Computed values

| Compound | Symmetry | Case | Theory | Remark | Result |
|---|---|---|---|---|---|
| Hf2Sb | Fmmm | - | PBEsol | - | density of states within about 0.4 eV of the Fermi level 0.631 states/eV per atom; highest zone-centre vibration of the computed cell 211.6 cm⁻¹ |
| Sc3Ni | Immm, #71 | - | optB88-vdW | - | density of states within about 0.4 eV of the Fermi level 1.054 states/eV per atom |
| ZrTa5 | P2/m, #10 | - | PBEsol | - | density of states within about 0.4 eV of the Fermi level 1.393 states/eV per atom; highest zone-centre vibration of the computed cell 182.6 cm⁻¹ |
| Y2GeSe | R-3m | - | WC | - | density of states within about 0.4 eV of the Fermi level 0.266 states/eV per atom |
| Pd4Ag3Au | R-3m, #166 | - | PBEsol | - | density of states within about 0.4 eV of the Fermi level 0.582 states/eV per atom; shear modulus (Hill average) 55.85 GPa; Young's modulus (Hill average) 150.8 GPa; elastic constant C11 261.5 GPa; elastic constant C12 126.7 GPa; elastic constant C13 114.7 GPa |
| Pt8NiAu | P4/m, #83 | - | HISS | - | density of states within about 0.4 eV of the Fermi level 0.445 states/eV per atom; spin polarisation near the Fermi level -43.96 %; largest spin moment on one atom 0.968 μB |
| Mg2HfZr7Zn2 | I4mm | +3% uniaxial strain along [001] | r2SCAN+SOC | - | density of states within about 0.4 eV of the Fermi level 0.826 states/eV per atom; energy relative to the unstrained cell 2.097 meV/atom; uniaxial stress, positive in tension 0.939 GPa |
| ordered Sc3Al0.5Ga0.5Si2 | C2/m, #12 | - | vdW-DF2 | - | density of states within about 0.4 eV of the Fermi level 0.612 states/eV per atom |
| tricopper silicide | P2/m, #10 | with the lattice vectors of Pt3Si | r²SCAN | - | density of states within about 0.4 eV of the Fermi level 0.365 states/eV per atom |
| ordered Sc3ZnAl0.5In1.5 | I4mm, #107 | - | PBEsol | - | density of states within about 0.4 eV of the Fermi level 0.656 states/eV per atom; shear modulus (Hill average) 42.09 GPa; Young's modulus (Hill average) 107.1 GPa; highest zone-centre vibration of the computed cell 282.4 cm⁻¹; energy of mixing from Sc3ZnAl2 and Sc3ZnIn2 in the P4/mmm structure 6.889 meV/atom; Poisson's ratio (Hill average) 0.272 |
| NiRhCo8 | P4/m, #83 | - | HSE06 | doubtful: the cells may be in different spin or electronic states, so their differences needn't come from the stated change | density of states within about 0.4 eV of the Fermi level 0.314 states/eV per atom; spin polarisation near the Fermi level -34.45 %; largest spin moment on one atom 2.223 μB |
| ordered HfS0.5Se1.5 | P-1, #2 | with the lattice vectors of Ti2SSe3 | rev-vdW-DF2 | - | density of states within about 0.4 eV of the Fermi level 0.142 states/eV per atom |
| GdYMn2Fe2Si4 | C222, #21 | - | r²SCAN | doubtful | density of states within about 0.4 eV of the Fermi level 0.394 states/eV per atom; spin polarisation near the Fermi level 17.64 %; shear modulus (Hill average) 84.29 GPa; Young's modulus (Hill average) 199.5 GPa; highest zone-centre vibration of the computed cell 406.0 cm⁻¹; largest spin moment on one atom 7.130 μB |
| ZnSi | Pnma, #62 | - | HSE06 | - | density of states within about 0.4 eV of the Fermi level 0.203 states/eV per atom |
| Ta2WZrSe8 | P3m1 | - | v2-sregTM | - | density of states within about 0.4 eV of the Fermi level 0.450 states/eV per atom |
| Ir2Co4AlGa5 | I4/mmm | - | PBEsol | - | density of states within about 0.4 eV of the Fermi level 0.451 states/eV per atom; spin polarisation near the Fermi level 10.22 %; largest spin moment on one atom 0.276 μB |